MgY2O4 [Cmce]; HSE06; E_f: -3.4 eV/atom
MgHg3S4 [R3m]; r2SCAN; E_f: -0.6 eV/atom
BaPbIrGe2 [I4mm]; SevenNet-l3i5 (machine-learned potential); E_f: -0.4 eV/atom
Sc2ZrNiCu2Ga3 [Imm2]; r2SCAN; E_f: -0.6 eV/atom
PuIn3 [Pm-3m]; mBEEF (remark: doubtful: it includes the strain energy of another functional's geometry); E_f: -0.4 eV/atom
CdZn3Te4 [I-42m]; vdW-DF3-opt1; E_f: -0.4 eV/atom
CuLi2IrH6 [P-3m1]; r2SCAN; E_f: -0.3 eV/atom
InBr2I [P63/mmc]; rSCAN (remark: doubtful: it includes the strain energy of another functional's geometry); E_f: -0.5 eV/atom
ZrTa2SnSe8 [P2/m]; LDA (remark: doubtful: it includes the strain energy of another functional's geometry); E_f: -0.8 eV/atom
PbO2 [C2/m]; SCAN (remark: doubtful: it includes the strain energy of another functional's geometry); E_f: -1.0 eV/atom [expt.: PbO2 (P42/mnm): formation enthalpy = -0.948 eV/atom (298 K)]
Bi2Si2O7 [Fd-3m]; PBEsol; E_f: -1.9 eV/atom
Ta4Ir5P5 [I-4]; HSE06; E_f: -0.7 eV/atom
Au2ClF3 [C2], ordered, space group C2, 38% unlike pairs; mBEEF (remark: doubtful: it includes the strain energy of another functional's geometry); E_f: -0.8 eV/atom
Li4H16PN3C4O12 [P1]; optPBE-vdW (remark: doubtful: it includes the strain energy of another functional's geometry); E_f: -0.8 eV/atom
AcCuF6 [R-3m]; SevenNet-l3i5+D3(BJ) (machine-learned potential) (remark: not the ground state); E_f: -2.8 eV/atom
MnGe [P6/mmm], ferromagnetically ordered; r2SCAN; E_f: -0.1 eV/atom